Simulation summary

Within HSE06, RuPSe (P2<sub>1</sub>/c) (biaxially strained by +1.5% in the (001) plane) is found to have a calculated minimum direct band gap of 1.566 eV, an energy difference ΔE with respect to the unstrained lattice of 9.329 meV per atom and a direction-averaged in-plane stress σ<sub>ip</sub> (positive for tension) of 6.048 GPa.
TaNSe (R-3m) was studied in HSE06+D3(BJ), where its calculated minimum direct band gap equals 0.734 eV.